Calculated properties

Bi2SSeTe (R3m) was studied in PET-OMat-S+D3(BJ) (machine-learned potential) (remark: without LO-TO splitting), where its ω_max(Γ) equals 203 cm-1.
Within PET-OMat-S (machine-learned potential), Au3AgIn (P3m1) (remark: without LO-TO splitting) is found to have an ω_max(Γ) of 140 cm-1.
Within PET-OMat-S (machine-learned potential), Ti8CN3 (Cmmm) (remark: without LO-TO splitting) is found to have an ω_max(Γ) of 665 cm-1.
Within PBEsol, In5P2As2Sb (I-4m2) (remark: without LO-TO splitting) is found to have an ω_max(Γ) of 302 cm-1.